DFT results

Formula; Space group; System; Theory; Result
intermetallic Cr3FePd12; P4/mmm; -; r2SCAN; magnetization M 0.00 μB per atom
potassium lanthanum dysprosium telluride (K3La2DyTe6); C2/m; -; r²SCAN+rVV10; "occupation n_5s per Te atom 1.7; mean energy of the filled tellurium 5s states measured from the valence band edge -9.78 eV; occupation n_5p per Te atom 4.8; mean energy of the filled tellurium 5p states measured from the valence band edge -1.37 eV"
C5H16N2O10Te2V2; P-1; -; r²SCAN+U+rVV10; "average N Bader charge -1.16 e; average H Bader charge 0.21 e; average V Bader charge 2.27 e; average C Bader charge 0.13 e; average O Bader charge -1.11 e; average Te Bader charge 2.45 e"
Ta4AuSiC2; P-6m2; -; r2SCAN; "R(450 nm) 48 %; R(550 nm) 52 %; R(633 nm) 54 %; R(650 nm) 56 %"
intermetallic YAu5; P-62m; -; r2SCAN; "R(450 nm) 38 %; R(550 nm) 53 %; R(633 nm) 56 %; R(650 nm) 57 %"
rubidium calcium plutonium sulfide (Rb3CaPu2S6); C2/m; -; HSE06; calculated smallest valence-to-conduction band separation at the same k-point 0.30 eV
intermetallic LaPtIn; P-62m; -; r2SCAN; "real part ε1 of the complex permittivity for 633 nm light -1.1; dielectric loss factor ε″ at 633 nm wavelength 19"
intermetallic Y2AuZn; Pm; -; r2SCAN; "average atomic basin volume of yttrium from Bader analysis 17.2 Å³; average atomic basin volume of gold from Bader analysis 32.9 Å³; average atomic basin volume of zinc from Bader analysis 26.7 Å³"
intermetallic Sc7Sn; Fm-3m; 119Sn Mössbauer effect; r2SCAN; "δ(Sn) relative to CaSnO3 or SnO2 1.67 mm/s; Mössbauer quadrupole splitting of tin -0.04 mm/s; electric field gradient Vzz at Sn 0.49 ×10²¹ V/m²; EFG asymmetry (Sn) 0.00"
Fr2K5O2Br3; I4/mmm; -; r²SCAN+rVV10; "mh* (ab plane) 1.8 m_0; hole effective mass along [001] 9.7 m_0"
Ti2Co2Ag; P4/mbm; -; r2SCAN; "plasma frequency 2.67 eV; Fermi velocity vF (rms) 2.63 ×10⁵ m/s; ρλ 19.8 ×10⁻¹⁶ Ω m²; lowest free-carrier plasma energy 2.57 eV; maximum plasma energy ħω_p 2.88 eV; product of bulk resistivity and mean free path (ρ0λ) along the optimal axis 17.3 ×10⁻¹⁶ Ω m²"
Ba2Pd6ZnAs; C2/m; -; r2SCAN; "R(450 nm) 52 %; R(550 nm) 50 %; R(633 nm) 48 %; R(650 nm) 48 %"
Mg6ZnIn2; P42/mnm; -; r2SCAN; "real part ε1 of the complex permittivity for 633 nm light -34; dielectric loss factor ε″ at 633 nm wavelength 17"
Ce8C4O3; C2/m; -; r2SCAN; number of interstitial electrons per formula unit 0.07
potassium lithium zinc hydride (K3LiZn2H8); P-3m1; -; r2SCAN; "average K Bader charge 0.81 e; average Li Bader charge 0.89 e; average Zn Bader charge 0.62 e; average H Bader charge -0.57 e"
calcium cobalt arsenide (CaCoAs); P4/nmm; -; r2SCAN; "average atomic basin volume of calcium from Bader analysis 14.3 Å³; average atomic basin volume of cobalt from Bader analysis 13.5 Å³; average atomic basin volume of arsenic from Bader analysis 29.1 Å³"